[HSE06 hybrid DFT] orthorhombic Sc₃As₂S (space group Immm, No. 71), biaxially strained by -3% in the (100) plane: strain energy = 23.51 meV per atom, average in-plane stress (σ_xx + σ_yy)/2 (tensile > 0) = -6.824 GPa